r²SCAN gives WCo2RuP4 in P-6m2 a Co–P nearest-neighbor distance of 2.24 angstrom, a Ru–P nearest-neighbor distance of 2.41 angstrom and a W–P nearest-neighbor distance of 2.47 angstrom.

r²SCAN gives Sr4TiN4 in P-1 a Ti–N nearest-neighbor distance of 1.95 angstrom and a Sr–N nearest-neighbor distance of 2.55 angstrom.

r²SCAN gives Ga3Bi in P63/mmc a minimum Ga–Ga interatomic distance of 2.75 angstrom and a Ga–Bi nearest-neighbor distance of 3.05 angstrom.

r²SCAN predicts that orthorhombic Cu14ZnAl in Amm2, no. 38 has a minimum Cu–Cu interatomic distance of 2.52 angstrom, a Cu–Zn nearest-neighbor distance of 2.53 angstrom and a Cu–Al nearest-neighbor distance of 2.54 angstrom.

r²SCAN predicts that monoclinic Hf4Pd3Pt in Pm, no. 6 has a Hf–Pd nearest-neighbor distance of 2.74 angstrom and a Hf–Pt nearest-neighbor distance of 2.75 angstrom.

r2SCAN+rVV10 predicts that NiTi4Te8 in C2/m has a Ni–Te nearest-neighbor distance of 2.67 angstrom and a Ti–Te nearest-neighbor distance of 2.73 angstrom.

r2SCAN+rVV10 gives K2Er2HfSe6 in C2/m a Hf–Se nearest-neighbor distance of 2.69 angstrom, an Er–Se nearest-neighbor distance of 2.82 angstrom and a K–Se nearest-neighbor distance of 3.24 angstrom.

r²SCAN predicts that rhombohedral Ba2Pd6ZnIn in R-3, no. 148 has a Pd–Zn nearest-neighbor distance of 2.54 angstrom, a Pd–In nearest-neighbor distance of 2.69 angstrom and a Ba–Pd nearest-neighbor distance of 3.22 angstrom.

r2SCAN+U+rVV10 predicts that Li2Co(CO3)2·4H2O in C2/c has a H–O nearest-neighbor distance of 0.98 angstrom, a C–O nearest-neighbor distance of 1.27 angstrom, a Li–O nearest-neighbor distance of 2.02 angstrom and a Co–O nearest-neighbor distance of 2.06 angstrom.

r²SCAN gives cubic YAgPd6O8 in Pm-3, no. 200 a Pd–O nearest-neighbor distance of 2.05 angstrom, an Y–O nearest-neighbor distance of 2.39 angstrom and an Ag–O nearest-neighbor distance of 2.62 angstrom.

r²SCAN predicts that orthorhombic Tm2Co3Ga9 in Cmcm, no. 63 has a Co–Ga nearest-neighbor distance of 2.46 angstrom and a Tm–Ga nearest-neighbor distance of 2.93 angstrom.

r²SCAN predicts that orthorhombic Ta6Mo5Mn in Immm, no. 71 has a Ta–Mo nearest-neighbor distance of 2.75 angstrom and a Ta–Mn nearest-neighbor distance of 2.79 angstrom.

r2SCAN+rVV10 predicts that monoclinic C15H17NO2 in P2_1, no. 4 has a C–H nearest-neighbor distance of 1.08 angstrom, a C–O nearest-neighbor distance of 1.22 angstrom, a minimum C–C interatomic distance of 1.33 angstrom and a C–N nearest-neighbor distance of 1.37 angstrom.

r2SCAN+U gives monoclinic MgVP2O7 in P2_1/c, no. 14 a P–O nearest-neighbor distance of 1.50 angstrom, a Mg–O nearest-neighbor distance of 1.96 angstrom and a V–O nearest-neighbor distance of 2.12 angstrom.

r²SCAN predicts that rhombohedral Sc2Pd3Au3 in R32, no. 155 has a Pd–Au nearest-neighbor distance of 2.63 angstrom and a Sc–Pd nearest-neighbor distance of 2.84 angstrom.

r²SCAN gives Rh2Zn6Ga in C2/m a Rh–Ga nearest-neighbor distance of 2.50 angstrom and a minimum Zn–Zn interatomic distance of 2.53 angstrom.